DFT results

* HfN (P6<sub>3</sub>/mmc, #194), uniaxial [0001] strain of -0.8%: r²SCAN calculated bandgap 0.0 eV; vs observed: unstrained HfN (Fm-3m): band gap 0 eV (a metal, no gap)
* ordered Ge<sub>0.25</sub>Si<sub>0.75</sub>O<sub>2</sub> (P2/m, #10), biaxially strained by +1% in the (001) plane: GGA-PBE calculated bandgap 3.3 eV